Q: What does DD-PBE0 on HSE06 geometries give for Cd on Ga's site next to Mg on Ga's site in wurtzite GaN in P63mc (charge -1, spin 1/2, about Cs symmetry, nucleus: Ga with 4 N at 1.91 to 1.95 Å, 1.91 Å from the atom with the most spin, mean of 2 alike)?
A: The C_Q(⁶⁹Ga) is 8.34 MHz and the spin-up minus spin-down electron count in the atom's Voronoi cell is -0.005 electrons.